Within optB86b-vdW on r²SCAN geometries, diffusion of titanium-site palladium via titanium vacancies in Ti₂CN (space group I4₁/amd, no. 141) (an ordered alloy) (remark: not checked against measurements; activation energies built on it missed their lab check) is found to have an activation energy for migration in three dimensions of 3.75 eV and a highest saddle-point energy for solute jumps, relative to the most stable solute–vacancy pair of 1.66 eV.
Within r²SCAN+rVV10, CF₂/Si(111)-(2×2) adatom/rest-atom reconstruction (bare) (coverage 0.65 per nm², intact) (remark: the gap nearly closes, so it's sensitive to the cell and method; at best metastable, as a reacted form is lower in r2SCAN+rVV10; some Bader basins are ill defined) is found to have a Bader charge on the adsorbate (net, positive for electron loss) of -0.79 e.